Simulation summary

r²SCAN+rVV10 gives I4/mmm Na2HgO2(001) on Pmn21 Cu2MgSiSe4(110) a work of separation of 0.53 J/m², a shortest distance across of 1.91 Å and an interface dipole of -1.90 eV.
r²SCAN with HSE06 band edges gives a NbIr/β-Ga$_2$O$_3$(001) Schottky junction (remark: this method failed its lab check) an electron barrier of -0.08 eV and a hole barrier of 4.26 eV.
r²SCAN+rVV10 gives Pca2$_1$ ZrO$_2$(110) deposited on F-43m CdS(110) a work of separation of 0.89 J/m², a shortest distance across of 2.17 Å and an interface dipole of -1.03 eV.
r2SCAN meta-GGA gives substitutional Sn on the Al, Ga or In site at the In$_{0.5}$Al$_{0.5}$As/In$_{0.5}$Ga$_{0.5}$As(001) heterointerface (1.44×10¹⁴ per cm²) an energy relative to the main interface site (in place of Al, in the first atomic layer of In0.5Al0.5As) of 0.06 eV, an energy relative to the main interface site (in place of Al, in the interior of In0.5Al0.5As) of 0.12 eV and an energy relative to the main interface site (in place of In, in the interior of In0.5Al0.5As) of 0.09 eV.